Simulation summary

| Formula | Symmetry | System | Method | Remark | Specific surface energy [J m-2] |
|---|---|---|---|---|---|
| HfPdAgIn | F-43m | (110) surface, 7.0 Å film | r2SCAN | - | 1.4 |
| Ba2CN2I2 (010) | C2/m | 7.1 Å thick layer | r2SCAN+SOC | doubtful: it includes the strain energy of another functional's geometry | 0.3 |
| TiIrZnGa (110) | F-43m | 12.9 Å thick layer | r2SCAN+SOC | doubtful: it includes the strain energy of another functional's geometry | 1.6 |
| Nb5Fe (100) | Cmmm | 9.1 Å thick layer | MACE-MPA-0 (machine-learned potential) | - | 2.0 |
| Mg3HfTi2N6 (010) | C2/m | 13.8 Å thick layer | HSE06 | - | 2.6 |
| Gd2Au2Sn (100) | P4/mbm | 3.9 Å thick layer | MS0 | doubtful: it includes the strain energy of another functional's geometry | 1.2 |
| L10 TaIr (110) | - | 8.1 Å thick layer | mBEEF | doubtful: it includes the strain energy of another functional's geometry | 3.2 |
| In3PAs2 (100) | I-4m2 | 4.3 Å thick layer | PET-MAD-S 1.6+D3(BJ) (machine-learned potential) | - | 0.6 |
| LaRuCoB2 (100) | I-4m2 | 11.3 Å thick layer | HSE06 | doubtful: it includes the strain energy of another functional's geometry | 2.3 |
| KAgSe (100) | P4/nmm | 13.3 Å thick layer | PBEsol+D3(BJ) | doubtful: it includes the strain energy of another functional's geometry | 0.7 |
| MgAuIn | F-43m | (110) surface, 11.4 Å film | PBEsol | - | 0.9 |
| germanium ditelluride (GeTe2) | I-42d | (110) slab, 10.3 Å thick layer | BEEF-vdW | doubtful: it includes the strain energy of another functional's geometry | 0.3 |
| Ba3Sr | P-6m2 | (11-20) surface, 6.4 Å film | HSE06 | doubtful: it includes the strain energy of another functional's geometry | 0.3 |
| RuBiO4 (001) | P21/c | 3.7 Å thick layer | HSE06 | doubtful: it includes the strain energy of another functional's geometry | 0.4 |
| CuGaSTe (010) | Cc | 8.0 Å thick layer | PBEsol | - | 0.4 |
| TaPt5 | Cmmm | (010) surface, 11.8 Å film | EAM (force field) | - | 1.9 |
| Sr2Ag2ZrS5 (010) | C2/m | 5.8 Å thick layer | optB88-vdW | - | 1.0 |
| Zr2TiGeO8 (010) | Cmmm | 10.0 Å thick layer | rigid-ion Morse (force field) | - | 2.1 |
| YOs2Si2 | I4/mmm | (100) surface, 8.2 Å film | LDA | doubtful: it includes the strain energy of another functional's geometry | 2.7 |
| InAlSe2 | P-1 | (100) surface, 14.8 Å film | PET-MAD-S 1.6 (machine-learned potential) | - | 0.4 |
| NbMo | Fd-3m | (311) surface, 7.7 Å film | PET-OMat-S (machine-learned potential) | - | 2.7 |
| MoGeSi (110) | P4/mmm | 4.6 Å thick layer | PBEsol | - | 2.1 |
| Nb5V (100) | C2/m | 19.4 Å thick layer | PBEsol | - | 2.5 |
| In3Ga2P2As3 | Cm | (010) surface, 8.2 Å film | r2SCAN+D3(BJ)-ATM | - | 0.7 |